PBE+D3(BJ) predicts that the point defect As_Se in hexagonal tantalum(IV) selenide in P6_3/mmc, hexagonal (site fraction 1/16) has a length of lattice vector a of 3.424 Å, a unit cell dimension c of 12.59 Å, an average distance from the impurity site to the 3 nearest atoms of 2.577 Å and a change in average atomic volume of -0.615 %.

HSE06@PBE gives the (10-10) surface of wurtzite ZnSe in P63mc (7.0 Å film) an electron affinity of 3.52 eV. Experimentally, ZnSe (F-43m) has an electron affinity of 4.09 eV (300 K).

revPBE predicts that an atomically thin sheet of CdI2-type hafnium(IV) selenide (1 monolayer) has an electron affinity of 4.92 eV.

rev-vdW-DF2+U predicts that Hf3TiO8 in I-42m (remark: doubtful: it includes the strain energy of another functional's geometry) has an E_mix (ref. HfO2 and TiO2, both P42/nmc) of -21.69 meV atom⁻¹.

MS2 gives a neutral Cl vacancy (site 2 of 3) in Cs6Cl5Br in Cmmm (24-atom cell) a theoretical width of the largest electronic gap close to E_F of 3.935 eV and a theoretical electronic gap between occupied and empty levels of 0.609 eV.

GGA-PBEsol predicts that Ge substituting for Si (site 2 of 5) in SnSi5C6 in P3m1 (1 in 20) has a theoretical width of the largest electronic gap close to E_F of 0.663 eV and a theoretical electronic gap between occupied and empty levels of 0.663 eV.

GGA-PBEsol predicts that Fe3NiB4 in Imm2 has a volume of 7.8 A^3/atom.

GGA-PBEsol predicts that tetragonal C1 Na4 Se2 Si1 Zn4 in I4mm, tetragonal has a formation energy per atom of -0.18 eV atom⁻¹.